FePtCu (space group No. 44) | DFT-PBEsol | density of states within about 0.4 eV of the Fermi level 0.620 states/eV per atom | spin polarisation near the Fermi level -44.15 % | largest spin moment on one atom 2.908 μB
Ta2Fe3Co (space group No. 194), (10-10) surface, 12.2-Å-thick slab | MACE-MPA-0 (machine-learned potential) | surface energy 2.66 J/m²
Cs2PbSbH (space group P21/m), (010) surface, 11.6 Å film | DFT-r2SCAN | surface energy 0.32 J/m²
YHfNi2Al4 (space group No. 38), (010) surface, 10.1-Å-thick slab | DFT-r2SCAN | mean distance to the nearest neighbour 2.480 Å | distance between the film's outermost nuclei 8.485 Å | shortest distance between two atoms 2.386 Å